Simulation summary

Crystal, Symmetry, System, Method, Remark, log₁₀ c_v for 50% O trapping at 100 °C (c_v in vacancies per host atom), log₁₀ c_v for 50% O trapping at 400 °C (c_v in vacancies per host atom), log₁₀ c_v for 50% O trapping at 800 °C (c_v in vacancies per host atom)
Ni2Si, Pnma, O trapped at a vacancy of Si, PBEsol on rescaled r2SCAN geometries, not checked against measurements, -10.1, -5.8, -3.8